Simulation summary

Si0.5Ge0.5(100)-(2×1), with one H on each dimer atom, etch step (*Ge)2(*SiH)Ge• + CHF3(g) → (*Ge)2(*SiH)GeF + CHF2(g) (the dangling bond taking F from CHF3), 1.22 nm² cell by r2SCAN+rVV10 (remark: one random arrangement of the alloy) => Ge–F distance of the newly created bond at the product geometry 1.77 Å
a-In-Ga-Zn-O (In:Ga:Zn = 3:2:1) containing an O_i defect, at a site where it rests at charge 0 as a peroxide ion, with O bonded to Ga at 1.89 Å, Ga at 2.06 Å, and O bonded to Ga at 2.08 Å, In at 2.15 Å, In at 2.34 Å by DD-PBE0 (remark: a learned potential made the glass; not checked against measurements, and a related check on crystals missed; a single hole may be bound too weakly; one site in one model) => effective Hubbard correlation energy U of the defect -0.85 eV
Ti2CN (I4_1/amd), vacancy-assisted diffusion of substitutional Zn on Ti sites, an ordered alloy by PBEsol on r2SCAN geometries (remark: the same calculation in r2SCAN missed its lab check) => activation energy of diffusion at a fixed vacancy concentration 4.03 eV
OOH adsorbed on Rh(111) precovered with 3.0 PF3 per nm², 1.01 nm² cell by optB88-vdW//rev-vdW-DF2 (remark: the same calculation in rev-vdW-DF2 missed its lab check on clean surfaces; an adsorbed state may be short-lived; a bond is so stretched that an adsorbate may be little more than its pieces; includes a transfer of charge that depends on the cell, and is probably overstated) => coverage-induced change in adsorption energy from the clean surface (positive if weaker) -0.04 eV
amorphous ternary oxide containing indium and zinc in a mole ratio of 2 to 1, mean spectrum of 8 random O atoms, defect-free, quenched sample 6, 1 eV broadening, energy scale calibrated to ZnO's measured peak by LAK with a full core hole on r2SCAN geometries (remark: such values missed their lab check; a learned potential made the glass) => X-ray absorption onset E_onset at the O K edge (0.25 Mb criterion) 531.64 eV, O K-edge XAS centroid (528–548 eV) 538.29 eV, location of the 1st of 2 maxima in the O K-edge absorption cross-section 533.5 eV, E_peak (O K-edge XAS, 2nd of 2 peaks) 537.4 eV
β-Ga2O3 (C2/m), Se substitutional on O (Se(O)), charge +3, spin 1/2, on the O site with 3 Ga at a mean 1.91 Å, about C1 symmetry, nucleus: Ga with 4 O at 1.81 to 1.89 Å, 3.1 Å from the atom with the most spin by HSE06 (remark: this charge is never the stable one) => ∫(ρ↑ − ρ↓) dV over the atom's Voronoi cell -0.002 electrons, integrated s spin density inside the atomic PAW sphere -0.001 electrons, p-orbital spin population in the atom's PAW sphere -0.003 electrons
Ru(CH3C(CH)CHC(CH2)CH3) adsorbed on Ru(10-15) precovered with 13.3 O per nm², 1.35 nm² cell by rev-vdW-DF2 (remark: the layer rearranges into a higher form than its reference, and a lower one may exist; the search may have missed a lower arrangement of the layer) => maximum Ru-C bond length within the adsorbate 2.41 Å, maximum C-C bond length within the adsorbate 1.50 Å
zinc-blende ZnS(110), with one H2S for each top Zn, a third of them split into SH and H, reaction S-H* + AlMe3 → S-AlMe2* + CH4 (first ligand exchange), 1.22 nm² cell by ωB97M-V//r2SCAN+rVV10 (remark: r2SCAN+rVV10 missed its lab check on barriers; the reference surface relaxed to a lower form) => energy barrier measured from the adsorbed state 0.41 eV, transition-state energy relative to the separated reactants -0.59 eV, reverse reaction barrier relative to the adsorbed product state 2.19 eV